{"compound": "bare TiN(100)", "system": "reaction APTES → C9H22NO3Si* + H* (by N-H scission, with the H going to the surface's N; APTES = (3-aminopropyl)triethoxysilane), 1.16 nm² cell", "method": "r2SCAN+rVV10", "remark": "the product is barely a minimum", "length of the new H-N bond in the product [Å]": 1.07}
{"compound": "non-crystalline Si3N4 with 4.3 surface NH2 and 4.3 surface NH per square nanometer", "system": "reaction ethanedithiol → C2H5S2* + H* (by S-H scission, opening one of the surface's Si-N bonds; ethanedithiol = 1,2-ethanedithiol), 1.16 nm² cell", "method": "r2SCAN+rVV10", "remark": "its edge-sharing tetrahedra may be unusually reactive; one patch of a glass that a learned potential made; the slab has a lower form", "length of the new H-N bond in the product [Å]": 1.01, "length of the new S-Si bond in the product [Å]": 2.17}
{"compound": "otherwise bare GaN(10-10)", "system": "reaction OH* → O* + H* (decomposition of an adsorbed fragment; the group's H moves to a surface N atom that is three or more bonds from its site, and its O atom bonds to a surface Ga atom that is two bonds from its site) at two bonded surface atoms (Ga-OH and N-H), 1.32 nm² cell", "method": "r2SCAN+rVV10", "length of the new H-N bond in the product [Å]": 1.02, "length of the new O-Ga bond in the product [Å]": 1.92}